| Formula | Symmetry | System | Method | Mean atomic volume [Å³/atom] |
|---|---|---|---|---|
| La2ScTiO6 | No. 123 | at p = 1.5 GPa | DFT-PBE | 12.9 |
| Sr2HfNbO6 | No. 123 | - | DFT-PBE | 13.8 |
| ordered Hf0.5Ti0.5O2 | No. 4 | under uniaxial strain of +1% in the [001] direction | DFT-r2SCAN | 10.6 |
| BiSbSeTe2 | No. 160 | - | optB88-vdW | 32.7 |